Calculated properties

ferroelectric orthorhombic hafnia, Ar interstitial, at the global minimum of its migration energy profile / DFT (r2SCAN) (remark: not checked against measurements) / relaxation volume of the defect with charge 0: 18.8 Å3